Computed values

At the r2SCAN level, Pd₅SnSi (P4/mmm) shows a volume of 16 Å³/atom. According to r2SCAN+U, Li2FeInO4 (I-4m2) has a volume of 10 Å³/atom.